Calculated properties

Crystal & Symmetry & Theory & Result \\
\hline
Al$_3$Pd$_4$Y & R$\bar{3}$m & DFT (r2SCAN) & Im ε$_{inter}$ at ħω = 3 eV 5.0; Im ε$_{inter}$ at ħω = 5 eV 6.1 \\
ScTe & P$\bar{6}$m2 & r²SCAN+rVV10 & volume-specific absorption cross-section σ$_{abs}$/V of a small sphere in H₂O (400–700 nm) 11 μm²/μm³; volume-specific absorption cross-section σ$_{abs}$/V of a small sphere in H₂O (700–1350 nm) 5.6 μm²/μm³ \\
V$_4$TiS$_8$ & P6$_3$/mmc & DFT (r2SCAN) & net magnetization 0.0 μB/atom \\
LiBC & P6$_3$/mmc & hybrid DFT (HSE06) & calculated bandgap 1.6 eV \\
CBrF$_3$ & P2$_1$/c & hybrid DFT (HSE06) & calculated direct band gap 6.52 eV; calculated E$_g$ (with SOC) 6.42 eV \\
CaB$_2$S$_4$ & Pbcn & DFT (r2SCAN) & energy separation ΔE to the next valence band 0.00 eV \\
TiCoCa$_2$O$_6$ & P2$_1$/c & r²SCAN+U & 46 component of the elastic stiffness tensor in Voigt notation 1.7 GPa \\
Pt$_2$RhHf & P4/mmm & DFT (r2SCAN) & bulk resistivity times mean free path along the axis where the product is largest 11.7 ×10⁻¹⁶ Ω m² \\